{"compound": "alpha-BaO₈P₂Sn", "method": "r²SCAN", "formation energy from the elements [eV/atom]": -2.59}
{"compound": "Au on 2-plane MgS on InP(110)", "method": "Our DFT code (r2SCAN)", "electron Schottky barrier [eV]": 1.05}
{"compound": "YAgS2", "space_group": "Pm", "method": "r²SCAN", "V/N [Å3/atom]": 21.5}
{"compound": "SrPbSnF6", "space_group": "Aem2", "method": "PET-MAD corrected by r2SCAN+rVV10, by classical dynamics", "log10 tracer self-diffusion coefficient of fluorine at 800 K with no defects introduced (DFT-corrected force-field MD, value or upper bound) [cm²/s]": -5.30, "logarithm of the fluorine ion conductivity (or its upper limit) in the pristine crystal at 800 K [log₁₀ of S/cm]": 0.09}
{"compound": "B₂CLuRh₂", "space_group": "I4/mmm, #139", "method": "r²SCAN", "V/N [Å3/atom]": 12.0}
{"compound": "Si: the Si(001) surface with 3 O added, structure 5391d0", "method": "r²SCAN", "ΔE vs. initial structure [eV]": -5.32}
{"compound": "LuN₅Sc₄ (0001)", "space_group": "R3̄m, #166", "method": "r²SCAN", "surface formation energy [J/m^2]": 3.32}
{"compound": "ilmenite-type zinc metagermanate", "method": "GGA-PBEsol", "V/N [Å3/atom]": 9.9}
{"compound": "HfO2: monoclinic HfO2 with 1 Ti added, and 1 Hf and 1 O removed, structure 1e9887", "method": "Our DFT code (PBEsol)", "ΔE vs. initial structure [eV]": -0.32}
{"compound": "potassium hexafluoronickelate(IV)", "space_group": "Fm3̄m, #225", "method": "r2SCANh", "calculated electronic band gap [eV]": 4.04}
{"compound": "alpha-dysprosium(III) sulfide", "method": "r²SCAN", "remark": "4f moments left out", "net magnetization [Bohr magnetons per atom]": 0.00}
{"compound": "B11 AuTi (110)", "method": "r²SCAN", "surface formation energy [J/m^2]": 1.61}
{"compound": "PSY", "space_group": "Pnma, #62", "method": "r²SCAN", "V/N [Å3/atom]": 19.7}
{"compound": "0.102% Ag-doped Cu with 80 nm grains and Σ5(310) GBs", "method": "GGA-PBE", "GB self-diffusion activation energy (solute-covered boundary) [eV]": 1.13, "seg. energy [eV]": -0.681}
{"compound": "AsClF₅Li", "space_group": "P1, #1", "method": "r2SCAN+rVV10", "DOS effective mass of electrons m_de [m_e]": 1.13, "smallest principal value of the conduction-band effective mass tensor [m_e]": 0.91, "largest principal value of the conduction-band effective mass tensor [m_e]": 1.40, "splitting between the lowest and next conduction bands at the conduction band minimum [eV]": 3.96, "hole DOS mass [m_e]": 13.57, "smallest principal effective mass of holes [m_e]": 3.18}
{"compound": "SiTiY", "space_group": "P4/nmm, #129", "method": "GGA-PBE", "V/N [Å3/atom]": 20.6}
{"compound": "Cl|Si1Ge2Si2|F at +2% strain with 25×10¹² electrons per cm²", "method": "Quantum ESPRESSO (PBE, charged gate)", "Stark-effect gap shift ΔE_g [meV]": -27, "gate voltage [V]": 1.54, "capacitive equivalent thickness [nm]": 1.60}
{"compound": "CsIO₆Sb₄", "space_group": "P6/mmm, #191", "method": "r2SCAN+rVV10", "V/N [Å3/atom]": 23.1}
{"compound": "Ir₃Ru/Ru(0001) (ε = −1.2%, T = 160 °C, p = 10000 Pa)", "method": "Our DFT code (PBE)", "remark": "counted from water less hydrogen", "energy of O* [eV]": 0.85}
{"compound": "Br₆K₂NaSc", "space_group": "P2₁/c, #14", "method": "r²SCAN", "mass per unit volume [g/cm^3]": 3.31, "energy relative to the most stable decomposition products [meV/atom]": -18, "cohesive energy per atom [eV/atom]": 3.45}
{"compound": "D022 Ga₃Ta (112)", "method": "learned potential, on a structure that it relaxed and DFT didn't", "ΔE_ads of H* (MLFF energy, MLFF-optimised geometry) [eV]": -0.37, "ΔE_ads of O* (MLFF energy, MLFF-optimised geometry) [eV]": -0.56, "adsorption energy of H relative to that of O from a machine-learned potential (structures relaxed with the same potential) [eV]": 0.20}
{"compound": "AgLa₃Mg₃Ni₂ (112̄0)", "space_group": "P6̄2m, #189", "system": "different surface termination, without spin polarization", "method": "r²SCAN", "surface formation energy [J/m^2]": 0.91}
{"compound": "30 nm of Ge with 1×10²⁰ cm⁻³ Ga on 1.5×10¹⁷ cm⁻³ As, after 4 s at 750 °C", "method": "VASP (PBE)", "active surface dopant concentration N_s [10¹⁹ cm⁻³]": 9.99}
{"compound": "PPd₄PtSn (112)", "space_group": "P4/mmm, #123", "method": "GGA-PBE", "PBE adsorption energy E_ads of C [eV]": 3.29, "DFT-PBE adsorption energy E_ads of CH₃ [eV]": 0.61, "PBE adsorption energy difference (C minus CH₃) [eV]": 2.68}